Computed values

r²SCAN run on NiAuSnSb (space group P3m1), Cd substituting for Sn, 1 in 9 (remark: doubtful) finished: substitution energy = 0.07 eV
HSE06 run on monoclinic La3IrPt2 (space group No. 12), Ag substitutional on Pt (site 2 of 2), sublattice concentration 1/12 (remark: doubtful: it includes the strain energy of another functional's geometry) finished: substitution energy = 2.33 eV
PBEsol run on delta′-NbN, Si substitutional on Nb, sublattice concentration 1/18 finished: substitution energy = 4.12 eV
PET-OMat-S (machine-learned potential) run on tetragonal CoTe (space group No. 129), Fe substitutional on Co, sublattice concentration 1/16 (remark: doubtful: it includes the strain energy of another functional's geometry) finished: substitution energy = 0.91 eV